DFT results

- clean Si(100) with a buckled-dimer p(2×2) reconstruction, reaction Sn(NMe2)4 → Sn(NMe2)3* + NMe2* (dissociative adsorption), in-plane supercell area of 1.18 nm²: r²SCAN+rVV10 change in the outward cell dipole on forming the adsorbed products, relative to the surface before the step 0.78 e Å